Simulation summary

Formula; Space group; Case; Functional; Result
NbAu4; I4/m; -2.4% uniaxial strain along [001]; r2SCAN meta-GGA; lowest optical phonon at the zone centre (negative if imaginary) 74.50 cm⁻¹
AlB₅N₆; P3m1; +2.25% (0001) biaxial strain, out-of-plane dimension fixed; DD-RSH-CAM; calculated band gap 6.02 eV
In2Te; Cmcm; +2% biaxial strain in the (100) plane; PET-OMAD-S (machine-learned potential); volume 29.7 Å³ per atom
cuprite (Cu₂O); -; +3% [110] uniaxial strain, lateral dimensions fixed; DFT (PBEsol); "energy relative to the unstrained cell 4.766 meV/atom; uniaxial stress, positive in tension 4.018 GPa"